Simulation summary

1. digallium pentatelluride (Ga2Te5) in No. 87, silver incorporated on the gallium sublattice, 1 in 8: DFT (PBEsol) substitution energy 1.71 eV
2. Sn4AgPt2 in No. 166, aluminum incorporated on the tin sublattice (4-fold site), 1 in 16: r2SCAN meta-GGA substitution energy -0.76 eV
3. PtSnZr2S8 in No. 164: DFT-LDA calculated widest gap near the Fermi level 0.507 eV, calculated gap between filled and empty levels 0.507 eV
4. Ti2Se in No. 12, (001) slab, 9.1 Å film: HSE06 hybrid DFT work function 3.38 eV
5. ordered LaAl0.75Ga0.25O3 in No. 2: HSE06 hybrid DFT (remark: doubtful) hole mass (harmonic mean over directions) 1.511 m_e
6. ordered Ga0.4Al0.6P0.6Sb0.4 in No. 44, (100) slab, 8.1 Å film: DFT (PBEsol) calculated smallest direct gap 1.017 eV
7. AuRbSeS2 in No. 15, (100) slab, 12.1 Å film: sX-LDA (remark: doubtful: the cells may differ in a second way, such as a distortion that only some of them made, so their differences needn't come from the stated change) ionization energy 5.54 eV
8. Ru5Si3 in No. 193, neutral silicon-site vacancy, 32-atom cell, Si-rich: r2SCAN meta-GGA formation energy 2.87 eV
9. TiZrC in No. 12, (001) slab, 10.8 Å film: PBEsol+DMFT largest lasting moment of a d shell in the paramagnet 0.115 μB, largest instantaneous moment of a d shell 1.558 μB, mass enhancement of the quasiparticles 1.060
10. inverse Heusler Fe2CoSi in F-43m, (110) surface, 7.8 Å film: BEEF-vdW (remark: doubtful) density of states within about 0.2 eV of the Fermi level 0.727 states/eV per atom, spin polarisation near the Fermi level -22.47 %
11. RuRh4 in R-3m, (10-11) surface, 9.2 Å film: r2SCAN meta-GGA mean distance to the nearest neighbour 2.600 Å, distance between the film's outermost nuclei 8.521 Å, shortest distance between two atoms 2.570 Å
12. Ru6Pt in R-3m: optB88-vdW density of states within about 0.2 eV of the Fermi level 1.121 states/eV per atom
13. FeTaTe2 in No. 156, 2D form, 3 layers: TASK density of states within about 0.2 eV of the Fermi level 0.253 states/eV per atom, spin polarisation near the Fermi level -99.77 %, largest spin moment on one atom 2.014 μB
14. Sn2In6Ag2AuCu5 in No. 42: DFT (PBEsol) volume 18.5 Å³ per atom
15. AlInS3 in No. 12, 2D form, 2 layers: r2SCAN+D3(BJ) cleavage energy 0.29 J/m²
16. In2AgAu6, slab model of the (100) surface, about 9 Å thick: r2SCAN meta-GGA density of states within about 0.2 eV of the Fermi level 0.333 states/eV per atom